DFT results

* zinc-blende CuBr: GW (G0W0@PBE) theoretical direct band gap 0.967 eV; vs observed: band gap 2.94 eV (cubic, 300 K, direct)
* tetragonal PbTiO₃ (No. 99), ε_[001] = -1.5%, uniaxial: PBE0 theoretical direct band gap 4.642 eV